First-principles data

r²SCAN+U predicts that tetragonal LiCrGeO4 (P-4m2, No. 115) has an energy above competing phases of 26 meV/atom.
r²SCAN+rVV10 gives tetragonal Th6Pb2C (I4/mmm, No. 139) a theoretical band gap of 0.0 eV.
r2SCAN gives VCr2C2 (Cmcm) a theoretical band gap of 0.0 eV.
r²SCAN0 predicts that CsCaCl3 (I4/mcm) has a theoretical band gap of 7.9 eV.
r²SCAN+rVV10 gives rhombohedral K4ZnAs2 (R-3m, No. 166) a density of 2.47 g/cm³, an energy above competing phases of -50 meV/atom and a cohesive energy of 2.21 eV/atom.
r²SCAN+rVV10 gives orthorhombic Ba2Pd4GaSn (Pmm2, No. 25) a volume of 24 Å³ per atom.
r²SCAN+rVV10 predicts that wurtz-stannite Ag2HgGeS4 (Pmn2_1, No. 31) has a volume of 23 Å³ per atom.
r²SCAN+U gives monoclinic MgVBrCl3 (P2/m, No. 10) a largest atomic moment of 2.40 μB, a magnetisation of 0.00 T and a lead of parallel spins over the best other order of -113 meV per magnetic atom.
r2SCAN predicts that BaSrFe2O6 (P4/mmm) has a volume of 12 Å³ per atom.
r²SCAN+rVV10 predicts that tetragonal RbLa2I5 (I4/mcm, No. 140) has a volume of 38 Å³ per atom.
HSE06 gives cubic ArTlTaCl6 (F-43m, No. 216) a theoretical least direct gap of 3.83 eV.
r2SCAN predicts that tetragonal LaPaO4 (I4_1/amd, No. 141) has a density of 8.56 g/cm³, an energy above competing phases of 35 meV/atom and a cohesive energy of 7.54 eV/atom.
r2SCAN predicts that cubic Ar2NaIF6 (Fm-3m, No. 225) has a bulk modulus of 19 GPa.
r²SCAN+rVV10 gives tetragonal PbGeF4 (P4/nmm, No. 129) a volume of 14 Å³ per atom.
HSE06 predicts that trigonal Cs2MgSn (P3_121, No. 152) has a theoretical band gap of 0.7 eV.
r2SCAN predicts that tetragonal EuBe2Ge2 (I4/mmm, No. 139) has a formation energy of -0.4 eV per atom.